Computed values

Q: What does MACE-MPA-0+D3(BJ) (machine-learned potential) give for a hafnium substitutional on tin (site 2 of 2) in SnS2 (R-3m) (sublattice concentration 1/12)?
A: The substitution energy is -3.14 eV.